Calculated properties

According to ωB97M-V/SMD//B3LYP-D4, the wet-chemical oxidation of the Ge-Si bond in native-oxide-capped SiGe (Ge(OSiH₃)₂(SiH₃)-SiH₃ cluster) by aqueous H₂O₂ (3 extra explicit H2O, [etchant] = 1 M, multistep oxidation pathway) (remark: this method missed its lab check; no saddle was found, so a constrained structure stands in for it; in ωB97M-V/SMD it lies below a neighboring minimum, so is no barrier from that side) has a ΔG of TS2 vs. separated reactants (Ge–Si cleavage, 25 °C) of 78.5 kJ mol⁻¹.
According to ωB97M-V/C-PCM//B3LYP-D4, the aqueous cleavage of the Ge-O bond of Ge(OH)3-OSiH3 (a cluster model of SiGe's oxide) by H3PO4 (2 further explicit waters, etchant at 1 mol/L, associative path) (remark: this method missed its lab check; in ωB97M-V/SMD it lies below a neighboring minimum, so is no barrier from that side) has a Gibbs energy ΔG of transition state 2 (transfer of hydrogen) relative to the infinitely separated reactants at 25 °C of 32.6 kJ mol⁻¹.
According to LC-ωPBE-D3(BJ)/SMD//B3LYP-D4, the aqueous cleavage of the Si-O bond of SiH(SiH3)2-OH (a cluster model of silicon) by water (helped by H3PO4) (plus 3 explicit H2O, etchant conc. 1 M, proceeding associatively) (remark: this method missed its lab check; in ωB97M-V/SMD it lies below a neighboring minimum, so is no barrier from that side) has a ΔG‡ of the second TS (Si–O scission with H transfer, 25 °C) measured from the separated reactants of 56.4 kJ mol⁻¹.